We ran r²SCAN with HSE06 band edges on a sulfur vacancy in tetragonal Ag2BeSnS4 (silver beryllium tin sulfide) (space group I-4) and found that its emission linewidth at 300 K for electron capture by the +2 charge state is 0.40 eV. We ran r²SCAN on the (100) face of tetragonal iron trigallide (space group P42/mnm) (outermost layer half a plane of Ga, subsurface FeGa2, from the bulk band edges) and found that its CBM depth below vacuum is 4.0 eV. When a magnesium-on-tin antisite defect in tetragonal MgHgSn2As4 (magnesium mercury tin arsenide) (space group I-4) (site 2d at 0 0.5 0.75) is calculated with r²SCAN+rVV10 with HSE06 band edges (remark: further charges may be stable), the (0/2-) transition level above the valence band is 0.19 eV and the (0/2-) transition level below the conduction band is 0.27 eV. When the (001) face of orthorhombic NbCoAs (niobium cobalt arsenide) (space group Pnma) (outermost layer Co, subsurface As) is calculated with r²SCAN, the out-of-plane displacement of outer cobalt atoms (positive away from the slab centre) is -0.13 angstrom.